First-principles data

Calculations on Ni1 Te1 Zr1 (#164) with r2SCAN yield a net magnetic moment μ of 0.0 Bohr magnetons per atom.
With r2SCAN, we obtain for Al1 Fe2 Pt3 (#11) a net magnetic moment μ of 1.2 Bohr magnetons per atom.
With r²SCAN+rVV10, we obtain for Ni2 Sb1 Sn1 (#59) a net magnetic moment μ of 0.0 Bohr magnetons per atom.
Calculations on Ba1 Bi4 Cs1 O18 Rb5 Zr4 (#156) with r2SCAN yield a net magnetic moment μ of 0.0 Bohr magnetons per atom.
Calculations on Ti3Si (Pm-3m) with r2SCAN yield a net magnetic moment μ of 0.0 Bohr magnetons per atom.
Calculations on Sb4Te2Se (R-3m) with r²SCAN+rVV10 yield a net magnetic moment μ of 0.0 Bohr magnetons per atom.
Calculations on Ir6O (P-3m1) with r2SCAN yield a net magnetic moment μ of 0.0 Bohr magnetons per atom.
Calculations on As3 Na1 O12 Th2 (#9) with r2SCAN yield a net magnetic moment μ of 0.0 Bohr magnetons per atom.
Calculations on Cd2 O12 Pd1 Pt1 Sm4 (#2) with r2SCAN (remark: 4f moments left out) yield a net magnetic moment μ of 0.0 Bohr magnetons per atom.
With r2SCAN, we obtain for Ba4 Cu5 O14 Sm2 Ta1 (#127) (remark: 4f moments left out) a net magnetic moment μ of 0.0 Bohr magnetons per atom.
Calculations on Na4 O4 Si1 (#114) with r2SCAN yield a net magnetic moment μ of 0.0 Bohr magnetons per atom.
Calculations on Pb2ZrO4 (P42/mbc) with HSE06 yield a net magnetic moment μ of 0.0 Bohr magnetons per atom.
With r2SCAN, we obtain for Al1 Au1 Re1 Si1 (#129) a net magnetic moment μ of 0.0 Bohr magnetons per atom.
Calculations on Bi1 Br4 Cu1 (#91) with r2SCAN yield a net magnetic moment μ of 0.0 Bohr magnetons per atom.
With HSE06, we obtain for ordered Ba0.5Ca3.5CdO5 (#166) a net magnetic moment μ of 0.0 Bohr magnetons per atom.
Calculations on In1 N1 O4 (#54) with rev-vdW-DF2 yield a net magnetic moment μ of 0.0 Bohr magnetons per atom.
Calculations on Pd12 Ta1 Tl3 (#123) with r2SCAN yield a net magnetic moment μ of 0.0 Bohr magnetons per atom.
With r²SCAN+rVV10, we obtain for Ba39 Bi16 O16 Tc1 (#42) a net magnetic moment μ of 0.0 Bohr magnetons per atom.
With r²SCAN+U, we obtain for Ge1 Ni4 O6 (#51) a net magnetic moment μ of 0.0 Bohr magnetons per atom.
Calculations on spinel CdAl2S4 with r²SCAN+rVV10 yield a net magnetic moment μ of 0.0 Bohr magnetons per atom.
With r²SCAN+U, we obtain for Ca10 Co1 Cr9 O40 (#5) a net magnetic moment μ of 0.0 Bohr magnetons per atom.
With r2SCAN, we obtain for C8 Ti12 Tl5 (#160) a net magnetic moment μ of 0.0 Bohr magnetons per atom.
Calculations on Bi2 Li4 Mg2 Se1 (#164) with r²SCAN+rVV10 yield a net magnetic moment μ of 0.0 Bohr magnetons per atom.
With r²SCAN+U, we obtain for Li4 Mo1 O5 (#79) a net magnetic moment μ of 0.0 Bohr magnetons per atom.
With HSEsol, we obtain for Hg1 O3 Ti1 (#12) a net magnetic moment μ of 0.0 Bohr magnetons per atom.
With r2SCAN, we obtain for B3 F1 S4 (#152) a net magnetic moment μ of 0.0 Bohr magnetons per atom.
With r2SCAN, we obtain for Co1 O6 Sr2 Ta1 (#190) a net magnetic moment μ of 0.0 Bohr magnetons per atom.
With r2SCAN, we obtain for Na4Li2(O2)(SO4)2 (I4/mmm) a net magnetic moment μ of 0.0 Bohr magnetons per atom.
Calculations on Al2 Hg2 Ni1 Pd2 (#65) with r2SCAN yield a net magnetic moment μ of 0.0 Bohr magnetons per atom.
Calculations on As7 Fe2 Ni1 Rh1 Sb1 (#1) with r2SCAN yield a net magnetic moment μ of 0.0 Bohr magnetons per atom.
With r²SCAN+rVV10, we obtain for beta-MgMoO4 (#12) a net magnetic moment μ of 0.0 Bohr magnetons per atom.
Calculations on CaScMg7Sn (Cmcm) with r2SCAN yield a net magnetic moment μ of 0.0 Bohr magnetons per atom.